Calculated properties

Compound; Symmetry; Case; Theory; Remark; Result
Sr₂HfSnO₆; #87; Sb incorporated on the Sn sublattice, 1/4 substitution; PBEsol; doubtful; "net spin magnetic moment per cell 0.109 Bohr magnetons; largest single-site spin moment (m_max) 0.059 Bohr magnetons"
spinel ZnGa₂O₄; -; neutral Zn antisite on the Ga site, periodic cell with 28 atoms; PBEsol; -; "average outward movement of the atoms coordinating the defect site 0.051 Å; maximum host-atom displacement 0.054 Å"